Calculated properties

[r2SCAN+rVV10] H-covered AlN(0001̄), reaction InCH3(g) + H* → InH(CH3)* (insertion in a surface bond) at a surface N atom, one top atom in four left bare, the rest capped with H, 1.00 nm² cell (remark: not checked against measurements): activation barrier (from the adsorbed state) = 1.51 eV, transition-state energy (relative to the separated reactants) = 0.27 eV, reverse barrier = 1.28 eV
[HSE06 on r2SCAN geometries] amorphous InZnO_x (In/Zn = 5/1), In atom (bonded to 7 O at 2.10 to 2.55 Å), defect-free, melt-quenched sample 3 (remark: such values missed their lab check, which had only other elements; a learned potential made the glass): quadrupole coupling C_Q of ¹¹⁵In = 179 MHz
[RPBE//rev-vdW-DF2] reaction Si2H6* + Cl* → SiH3SiH2* + HCl* on Si-terminated MnP-type RhSi(011) (axes b < a < c) precovered with 8.8 Cl per nm², periodic surface cell of 1.58 square nanometres (remark: an adsorbed state may be short-lived; DFT didn't follow the whole path): reverse activation barrier from the separately adsorbed products = 1.11 eV
[PBEsol on rescaled r2SCAN geometries] RuTi in Pm3̄m, nitrogen trapped by the ruthenium vacancy, N uptake from NH₃ with H₂ evolution, at a site bordered by 1 Ru and 4 Ti, counting the cost of creating the vacancy by moving one Ru to its elemental phase (remark: not checked against measurements): solution energy (without zero-point energy) = 1.84 eV, solution energy (with zero-point energy from r2SCAN) = 1.43 eV
[HSE] orthorhombic O₃PbZr, molybdenum-on-zirconium substitution (Mo_Zr), atoms exchanged with reservoirs of the pure elements (remark: a hybrid suits this metal reservoir poorly; not checked against measurements): formation energy with Fermi level at valence band top (charge -3) = 15.42 eV
[HISS] nitrogen vacancy with an added hydrogen atom near the interface of Si₃N₄ deposited on the polar faces of Al₀.₂₅Ga₀.₇₅N, amorphous Si₃N₄ on Al₀.₂₅Ga₀.₇₅N(0001) (metal polarity), interface 1, 1.2 Å into the Si₃N₄ (remark: one site in one model; a metastable level in HSE06; the passivant doesn't stay bonded at the defect; its depth differs with its charge; the same calculation in HSE06 missed its lab check): transition level above valence band of Al0.25Ga0.75N (+4/+3) = 1.22 eV, transition level above valence band of Al0.25Ga0.75N (+2/+1) = 2.78 eV
[PBEsol on HSE06 geometries] GaInO₄Zn in P2/m, tungsten-on-indium substitution complexed with a gallium vacancy defect (W_In–Vac_Ga), Ga and Zn ordered in rows, charge -1, spin 1/2, on the In site with 6 O at a mean 2.19 Å, about C1 symmetry, nucleus: Ga with 5 O at 1.79 to 2.14 Å, 3.62 Å from the atom with the most spin (remark: sensitive to the k-mesh; the sign means little, as η is near 1): quadrupole coupling eQVzz/h of ⁶⁹Ga = -38.2 MHz
[HSE06 ΔSCF on r2SCAN geometries] 2H-Se₂W in P6₃/mmc, oxygen-on-selenium substitution complexed with a tantalum-on-tungsten substitution (O_Se–Ta_W), 2H polytype, at the measured lattice, charge -1, atom: O with 2 W at 2.07 Å and 1 Ta at 2.08 Å, part of the defect (remark: such values missed their lab check): core-level O 1s binding-energy shift (relative to O on Se's site at charge 0) = -0.58 eV
[r²SCAN] GaSb in F4̄3m, relaxed [100] tensile loading at a fixed hydrostatic pressure of −2 GPa, stress and strain measured from equilibrium at that pressure: distance between the Ga-Sb neighbours that the load stretches most (at 0% tensile strain) = 2.694 Å, distance between the Ga-Sb neighbours that the load stretches most (at 1% tensile strain) = 2.699 Å, distance between the Ga-Sb neighbours that the load stretches most (at 2.5% tensile strain) = 2.705 Å, distance between the Ga-Sb neighbours that the load stretches most (at 5% tensile strain) = 2.719 Å, distance between the Ga-Sb neighbours that the load stretches most (at 7.5% tensile strain) = 2.735 Å, distance between the Ga-Sb neighbours that the load stretches most (at 10% tensile strain) = 2.752 Å
[optB88-vdW//rev-vdW-DF2] step MoOF₄* + Al* → MoOF₃* + AlF* on Mo(110) with a preadsorbed Al coverage of 14.3 nm⁻², periodic surface cell of 1.12 square nanometres (remark: the same calculation in rev-vdW-DF2 missed its lab check on clean surfaces' barriers; an adsorbed state may be short-lived; it may split as it lands; the saddle has no imaginary mode on a rigid slab): activation barrier from the separately adsorbed reactants = 0.62 eV
[rev-vdW-DF2] H2O2 adsorbed on Rh(111) precovered with 1.9 (Cp) per nm², 1.57 nm² cell (remark: this method missed its lab check on clean surfaces): adsorption energy (negative if bound) = -0.72 eV
[HSE] argutite (GeO₂), gold-on-germanium substitution (Au_Ge), charge state -1, spin S = 1, roughly D2h local symmetry: net spin on all the Au atoms = 1.05 electrons, net spin on all the Ge atoms = 0.02 electrons, net spin on all the O atoms = 0.93 electrons
[r²SCAN] bulk GaN (P63mc) in which arsenic occupies 6.25% of the nitrogen positions (impurity density 2.7×10²¹ cm⁻³), periodically repeated neutral dopants, lattice constants fixed at the undoped r2SCAN values, no SOC (remark: not checked against measurements; the valence band edge is ill-defined): computed mean energy of the lowest impurity band in the gap (above the valence band edge) = 0.19 eV, computed bottom of the lowest impurity band in the gap (above the valence band edge) = -0.11 eV, computed top of the lowest impurity band in the gap (above the valence band edge) = 1.18 eV, filling of the lowest impurity band in the gap = 100 %, share on As of the lowest impurity band in the gap = 26 %, share on As's neighbors of the lowest impurity band in the gap = 20 %
[HSE] monoclinic HfO₂, tin-on-hafnium substitution complexed with a strontium-on-hafnium substitution (Sn_Hf–Sr_Hf), charge -1, spin 1/2, about C1 symmetry, nucleus: O with 1 Sn at 1.99 Å, 1 Hf at 2.08 Å, 1 O at 2.12 Å and 1 Sr at 2.44 Å, 2.12 Å from the atom with the most spin (remark: this charge is never the stable one): isotropic ¹⁷O hyperfine coupling a = -56.6 MHz, axial ¹⁷O hyperfine coupling b (A∥ = a + 2b) = -73.9 MHz, quadrupole coupling eQVzz/h of ¹⁷O = 6.76 MHz, field-gradient asymmetry η = 0.75, net spin on the atom (in its Voronoi cell) = 0.450 electrons, net s spin on the atom (in its PAW sphere) = 0.010 electrons
[r²SCAN] interstitial Zn near the amorphous-SiO₂-on-amorphous-InGaZnO₄ interface (model 2), d = 0.7 Å from interface 1 into a-SiO₂, bonding: 4 O (q = +2), 4 O (q = 0) (remark: one site in one model; one charge is only metastable; includes a wider rearrangement of the stack; the same calculation in HSE06 missed its lab check): transition level above valence band of amorphous InGaZnO4 (+2/+1) = 2.55 eV, transition level above valence band of amorphous InGaZnO4 (+2/0) = 1.87 eV
[DD-PBE0 on HSE06 geometries] monoclinic O₂Zr in P2₁/c, chlorine-on-oxygen substitution complexed with an yttrium-on-zirconium substitution (Cl_O–Y_Zr), charge -1, spin 1/2, on the O site with 3 Zr at a mean 2.09 Å, about C1 symmetry, nucleus: Cl with 2 Zr at 2.44 to 2.46 Å, 3 O at 2.62 to 2.75 Å and 1 Y at 2.67 Å, part of the defect, 2.46 Å from the atom with the most spin (remark: the sign means little, as η is near 1): quadrupole coupling eQVzz/h of ³⁵Cl = -11.2 MHz
[r2SCAN+rVV10] antiparallel bilayer of GaSe-type AlSe with its upper layer shifted 5/12 of the cell's long diagonal from AbbA AccA stacking, sites lettered from the bottom, anions in capitals, AbbA BaaB is at 1/3 (remark: not checked against measurements): energy relative to AbbA BaaB stacking = 7.01 meV per unit cell, interlayer spacing between the facing atomic planes = 3.436 Å
[r2SCAN+rVV10] uncovered Ta(110) surface, reaction NMe2* + H* → HNMe2 (ligand's removal by adsorbed hydrogen; following HNMe2 → NMe2* + H*), 1.23 nm² simulation cell: Bader charge of the reacting N atom at the transition state = -1.14 e, Bader charge of the reacting H atom at the transition state = -0.10 e
[r2SCAN with HSE06 band edges] ordered AlSb₀.₁₂₅As₀.₈₇₅ in F4̄3m, tellurium-on-arsenic substitution (Te_As), ordered alloy, 24g, 4 Al first neighbours averaging 2.47 Å, elemental-reservoir limit with zero chemical potential offsets (remark: not checked against measurements): formation energy with Fermi level in mid gap = 0.35 eV, most stable charge with Fermi level in mid gap = 1 e
[LAK on r2SCAN geometries] amorphous InZnO_x (In/Zn = 1/5), O atom (bonded to 5 Zn; to 4 Zn without the defect; 3.93 Å from the defect) at interstitial H (charge +1; as a hydroxyl; nearest metals Zn at 2.2 Å, Zn at 2.3 Å, Zn at 2.4 Å, Zn at 2.5 Å and Zn at 2.6 Å) (remark: such values missed their lab check; a learned potential made the glass): quadrupole coupling C_Q of ¹⁷O = 3.08 MHz
[HSE] β-N₄Si₃, carbon-on-silicon substitution complexed with a titanium-on-silicon substitution (C_Si–Ti_Si), total magnetic moment 1 μB for q = -1 and 0 μB for q = -2, metastable configuration at q = -1 (remark: the spin is unsure): mass-weighted displacement ΔQ between the charge states (-1/-2) = 1.97 amu^½ Å, largest displacement of an atom between the charge states (-1/-2) = 0.32 Å
[ωB97M-V//r2SCAN+rVV10 with a CCSD(T) cluster correction] amorphous SiO2 with 4.1 OH per nm², etch step (*O)SiF3 + HF(g) + NH3(g) → *OH + NH3(g) + SiF4(g) (HF breaking the last Si-O back bond, with NH3 as the proton's relay; once the site has reacted with 2 HF), at a site where one Si atom starts bonded to F at 1.57, F at 1.57, F at 1.57, O at 1.59 Å, 1.45 nm² cell (remark: not checked against measurements; a structure isn't fully relaxed; one patch of a glass that a learned potential made; one site of one small amorphous model; the surface is metastable, as it has a lower form): reaction energy (from the separated reactants to the separated products) = 0.01 eV, reaction energy (from the separated reactants to the adsorbed products, before desorption) = -0.90 eV
[HSE] cubic BN, carbon-on-boron substitution complexed with a boron vacancy defect (C_B–Vac_B), charge -1, spin 1/2, about Cs symmetry, nucleus: B with 4 N at 1.48 to 1.60 Å, 3.05 Å from the atom with the most spin, mean of 2 alike (remark: in a test radical the isotropic part was over 25% off the all-electron value): isotropic ¹¹B hyperfine coupling a = -3.15 MHz, axial ¹¹B hyperfine coupling b (A∥ = a + 2b) = 0.67 MHz
[RPBE on r2SCAN geometries] InP in F4̄3m, P primary knock-on atom (PKA), 144-atom simulation box at 0 K, one trajectory at recoil energy 15.7 eV, 4 bonded In neighbours, knock-on along [0.17 -1 0.01] at 48° to the direction towards one of them, In atom 4.6 Å forward along the recoil axis and 1.7 Å off it (remark: not checked against measurements): potential energy over the perfect crystal's (at the trajectory's highest frame) = 11.79 eV
[r2SCAN on HSE06 geometries] theta-Al₂O₃, hafnium-on-aluminum substitution complexed with a magnesium-on-aluminum substitution (Hf_Al–Mg_Al), charge -1, spin 1/2, on the Al site with 6 O at a mean 1.93 Å and the Al site with 6 O at a mean 1.93 Å, about C1 symmetry, nucleus: Al with 4 O at 1.75 to 1.79 Å, 3.0 Å from the atom with the most spin (remark: the isotropic part lacks core polarization): isotropic ²⁷Al hyperfine coupling a = 20.0 MHz, axial ²⁷Al hyperfine coupling b (A∥ = a + 2b) = 6.14 MHz
[optB88-vdW//rev-vdW-DF2] Cu(dmap)2 adsorbed on Al-terminated θ-CuAl2(001) precovered with 1.6 dmap per nm², 1.83 nm² cell, dmap: 1-dimethylamino-2-propoxide (remark: the same calculation in rev-vdW-DF2 missed its lab check on clean surfaces; the layer rearranges into a higher form than its reference, and a lower one may exist; a bond is so stretched that an adsorbate may be little more than its pieces; the clean surface was searched harder than the layer; it binds differently on the clean surface): change in adsorption energy from the clean surface (positive if weaker) = 1.09 eV
[r2SCAN+rVV10] SrF₂ (bulk) in Fm-3m, etch reaction SrF2(s) + 2 PMe3(g) → SrF2(PMe3)2(g): overall reaction energy per atom removed = 3.12 eV
[r2SCAN with HSE06 band edges] ordered Ga₀.₂₅Al₀.₇₅P in P4̄3m, silver-on-gallium substitution (Ag_Ga), ordered alloy, under the most favorable growth conditions for the defect, Δμ_Ag = 0 eV and Δμ_Ga = -0.97 eV relative to the elemental phases (remark: not checked against measurements): formation energy with Fermi level at valence band top (charge +1) = 1.94 eV, formation energy with Fermi level at valence band top (charge 0) = 2.18 eV, formation energy with Fermi level at valence band top (charge -2) = 4.34 eV
[PBEsol on rescaled r2SCAN geometries] Ir in Fm-3m, No. 225, Cl-O pair (both atoms off-center substitutionals on Ir sites), 108-site supercell, r = 2.48 Å, lattice-site spacing 2.72 Å, no neighbours of the host in common, Cl with 3 Ir neighbours, O with 3 Ir neighbours (remark: the same calculation in r2SCAN missed its lab check on indium's pairs in Cu and Ag; may include binding to the vacancies beside the guests; the interaction reaches far, so further shells and periodic images may matter): binding energy (positive if they attract) = 1.348 eV
[binary-encounter-Bethe (BEB) theory on G0W0 levels//ωB97X-D3(BJ)] gaseous Ge(NMe2)2, name: bis(dimethylamido)germanium (remark: this method missed its lab check): peak total electron-impact ionization cross section = 21.3 Å²
[DD-r2SCAN] rhombohedral AlLaO₃, calcium-on-lanthanum substitution complexed with a fluorine-on-oxygen substitution (Ca_La–F_O), ground-state configuration in each charge state (remark: rough, as the host's stress is far from linear; the supercell may bias an open shell's anisotropy; depends on the cell's size; not checked against measurements): slope of the formation energy with tensile biaxial strain in the (001) plane (charge +1, Fermi level at the valence band top) = 170 meV/%, slope of the formation energy with tensile strain under uniaxial stress along [100] (charge +1, Fermi level at the valence band top, minimum over orientations) = 2 meV/%, slope of the formation energy with tensile strain under uniaxial stress along [100] (charge +1, Fermi level at the valence band top, maximum over orientations) = 89 meV/%
[r²SCAN] iodine-doped cubic ZnS (space group F-43m), 6.25% S-site substitution, 1.6×10²¹ cm⁻³, periodic arrangement of neutral dopant atoms, cell size and shape as in the undoped r2SCAN bulk (remark: the same calculation in HSE06 missed its lab check): change from spin-orbit coupling in the optical effective mass (undoped host with as many electrons in rigid bands) = 0.0 %